Computed values

According to r2SCAN+rVV10, ScCuBaTeS₂ (#63) has a ⟨q_Bader⟩(Ba) of 1.44 e, a ⟨q_Bader⟩(Cu) of 0.27 e, a ⟨q_Bader⟩(Sc) of 1.81 e, a ⟨q_Bader⟩(Te) of -1.00 e and a ⟨q_Bader⟩(S) of -1.26 e. At the DFT-r2SCAN level, In₃RhY₃Ge₂ (#189) (remark: metallic, and in good metals electrons carry most of the heat) shows a B/G of 1.53, a longitudinal wave velocity of 4.83 km/s, a transverse elastic wave velocity vt of 2.85 km/s, an average sound speed v_avg of 3.16 km/s, a Debye temp. of 336 K and a minimum phonon thermal conductivity of 0.75 W/m·K. According to DFT-r2SCAN, RhNi₂S₄ (#2) has a shear modulus of 54.4 GPa, an elastic modulus of 139 GPa, a Poisson's ratio (μ) of 0.28, a density of 5.40 g/cm3, a bulk modulus of 97.5 GPa and a universal elastic anisotropy (AU) of 0.75. At the DFT-r2SCAN level, CuPt₆Sc (#123) shows an Im ε_inter at ħω = 3 eV of 17 and an Im ε_inter at ħω = 5 eV of 7.7.